Calculated properties

Zr3ScN4 in Pm-3m | phonons alone in PBEsol, at 300 K | electron mean free path at room temperature 8.0 nm
Rb2ThO3 in C2/m | HSE06 | computed minimum direct energy gap 4.88 eV